Simulation summary

In the lab, HfS2 (P-3m1) shows a density of 6 g/cm³ (hexagonal). r2SCAN predicts that hafnium disulfide (HfS<sub>2</sub>) in P-3m1, trigonal has a density of 5.70 g/cm³, an energy above competing phases of -96 meV/atom and a cohesive energy of 5.89 eV/atom.
As measured, RuSi (P213) has a density of 8.25 g/cm³ (FeSi type). r2SCAN predicts that FeSi-type RuSi in P213 has a density of 8.24 g/cm³, an energy above competing phases of -77 meV/atom and a cohesive energy of 6.14 eV/atom.
r2SCAN predicts that Hf<sub>4</sub>Si<sub>2</sub>As<sub>6</sub>H in Cmm2, orthorhombic (non-spin-polarized) has a density of 9.16 g/cm³, a cohesive energy of 4.85 eV/atom and a states at Fermi level of 0.323 per eV per atom.
r2SCAN predicts that SnScSbO<sub>6</sub> in P4<sub>2</sub>nm, tetragonal has a density of 5.91 g/cm³, an energy above competing phases of 0 meV/atom and a cohesive energy of 5.31 eV/atom.
r2SCAN gives Sc2ZrGe3 in Pnma a density of 5.84 g/cm³, an energy above competing phases of 17 meV/atom, a cohesive energy of 5.10 eV/atom and a states at Fermi level of 0.39 per eV per atom.
r2SCAN+rVV10 gives Al<sub>4</sub>IrNi<sub>3</sub>La<sub>4</sub> in Pm, monoclinic a density of 7.13 g/cm³, an energy above competing phases of 26 meV/atom, a cohesive energy of 5.11 eV/atom and a states at Fermi level of 0.34 per eV per atom.
As measured, ZnAl2S4 (Fd-3m) has a density of 3.3 g/cm³ (spinel). r2SCAN+rVV10 gives α-zinc thioaluminate a density of 3.30 g/cm³, an energy above competing phases of -40 meV/atom and a cohesive energy of 4.28 eV/atom.
r2SCAN predicts that ZnPtCoTa in F-43m, cubic has a density of 14.36 g/cm³, an energy above competing phases of 20 meV/atom, a cohesive energy of 5.36 eV/atom and a states at Fermi level of 0.07 per eV per atom.
r2SCAN gives Mo<sub>2</sub>CS<sub>2</sub> in Cmcm, orthorhombic (non-spin-polarized) a density of 5.58 g/cm³, a cohesive energy of 5.08 eV/atom and a states at Fermi level of 0.573 per eV per atom.
r2SCAN gives InRbO<sub>2</sub> in R-3m, rhombohedral a density of 6.21 g/cm³, an energy above competing phases of -52 meV/atom and a cohesive energy of 3.93 eV/atom.
r2SCAN+rVV10 predicts that AgHIF in Cmc2<sub>1</sub>, orthorhombic has a density of 5.20 g/cm³, an energy above competing phases of 23 meV/atom and a cohesive energy of 2.91 eV/atom.
r2SCAN gives AlTa<sub>2</sub>Sc<sub>2</sub>C<sub>2</sub>Cl in P6<sub>3</sub>/mmc, hexagonal a density of 7.58 g/cm³, an energy above competing phases of 65 meV/atom, a cohesive energy of 6.49 eV/atom and a states at Fermi level of 0.23 per eV per atom.
r2SCAN gives Ta<sub>26</sub>CsS<sub>4</sub> in P4/mmm, tetragonal a density of 13.73 g/cm³, a cohesive energy of 7.38 eV/atom and a states at Fermi level of 0.90 per eV per atom.
r2SCAN gives Al<sub>2</sub>InP<sub>3</sub> in Cc, monoclinic a density of 3.28 g/cm³, an energy above competing phases of 3 meV/atom and a cohesive energy of 3.91 eV/atom.
r2SCAN predicts that SnPtGe in Cmce, orthorhombic has a density of 10.90 g/cm³, an energy above competing phases of 120 meV/atom, a cohesive energy of 4.56 eV/atom and a states at Fermi level of 0.29 per eV per atom.
r2SCAN gives Ag2Pt2Ti2O9 in P-3c1 a density of 7.73 g/cm³, an energy above competing phases of 60 meV/atom and a cohesive energy of 5.02 eV/atom.
r2SCAN gives In<sub>4</sub>Zr<sub>5</sub> in I4/mmm, tetragonal a density of 7.60 g/cm³, an energy above competing phases of 24 meV/atom, a cohesive energy of 4.61 eV/atom and a states at Fermi level of 0.72 per eV per atom.
r2SCAN+U predicts that IrVO4 in P21 has a density of 8.30 g/cm³ and a states at Fermi level of 0.15 per eV per atom.
r2SCAN gives Ge$_2$Ru$_2$Sm in I4/mmm a density of 9.20 g/cm³ and a states at Fermi level of 0.426 per eV per atom.
In experiments on CuI (F-43m), the density is 5.63 g/cm³ (marshite) and the cohesive energy is 2.66 eV per atom (heats of formation). r2SCAN gives γ-CuI in F-43m a density of 5.79 g/cm³, an energy above competing phases of 22 meV/atom and a cohesive energy of 2.77 eV/atom.
r2SCAN+rVV10 gives Cd<sub>31</sub>Hg<sub>5</sub>Te<sub>28</sub>Se<sub>8</sub> in P-4m2, tetragonal a density of 6.08 g/cm³, an energy above competing phases of 45 meV/atom and a cohesive energy of 2.37 eV/atom.
r2SCAN+D4 predicts that ZrHf<sub>2</sub>Se<sub>6</sub> in P-3m1, trigonal has a density of 6.42 g/cm³ and an energy above competing phases of 7 meV/atom.
r2SCAN+rVV10 gives MgCa<sub>6</sub>Ba<sub>11</sub>B<sub>12</sub>N<sub>24</sub> in Cm, monoclinic a density of 4.21 g/cm³, an energy above competing phases of 3 meV/atom and a cohesive energy of 5.58 eV/atom.
Experiment gives Ge2As2Te5 (P-3m1) a density of 6.3 g/cm³ (trigonal, X-ray density). r2SCAN+D4 predicts that Ge<sub>2</sub>As<sub>2</sub>Te<sub>5</sub> in P-3m1, trigonal has a density of 6.28 g/cm³ and an energy above competing phases of 39 meV/atom.
r2SCAN gives Nb<sub>11</sub>Pt<sub>2</sub>N<sub>10</sub> in R3m, rhombohedral a density of 9.68 g/cm³, an energy above competing phases of 58 meV/atom, a cohesive energy of 6.84 eV/atom and a states at Fermi level of 0.17 per eV per atom.
r2SCAN+rVV10 gives AlCuCOCl<sub>4</sub> in P-1, triclinic a density of 2.39 g/cm³, an energy above competing phases of 134 meV/atom and a cohesive energy of 4.23 eV/atom.
r2SCAN+rVV10 gives Ge<sub>3</sub>SeS<sub>2</sub> in C2/m, monoclinic a density of 4.50 g/cm³, an energy above competing phases of 22 meV/atom and a cohesive energy of 3.76 eV/atom.
r2SCAN gives WCaB<sub>4</sub> in Cmmm, orthorhombic a density of 7.02 g/cm³, an energy above competing phases of 51 meV/atom, a cohesive energy of 6.18 eV/atom and a states at Fermi level of 0.11 per eV per atom.
r2SCAN gives AlLi<sub>2</sub>B<sub>2</sub> in Cmmm, orthorhombic a density of 1.77 g/cm³, a cohesive energy of 3.88 eV/atom and a states at Fermi level of 0.238 per eV per atom.
r2SCAN gives Al<sub>2</sub>ZnP<sub>2</sub>S in P3m1, trigonal a density of 2.91 g/cm³, an energy above competing phases of 12 meV/atom and a cohesive energy of 3.88 eV/atom.
In the lab, TaN (hexagonal, P-62m) shows a cohesive energy of 7.8 eV per atom (atomization enthalpy at 298 K, thermochemical cycle). In the lab, TaN (phase not stated) shows a density of 13.8 g/cm³ (given as specific gravity). r2SCAN gives theta-TaN in P-6m2 a density of 15.03 g/cm³, a cohesive energy of 7.67 eV/atom and a states at Fermi level of 0.027 per eV per atom.
r2SCAN predicts that Al<sub>2</sub>PdIr<sub>3</sub>NiZr<sub>2</sub>KSbAs in R3m, rhombohedral has a density of 8.89 g/cm³, a cohesive energy of 5.42 eV/atom and a states at Fermi level of 0.327 per eV per atom.